Calculated properties

compound, functional, central-atom-to-ligand Al-I distance [angstrom], central Al atomic charge from intrinsic atomic orbitals [e], QTAIM atomic charge q(Al) at the central atom [e]
gaseous AlI3, PBE0-D3(BJ), 2.451, 0.47, 2.15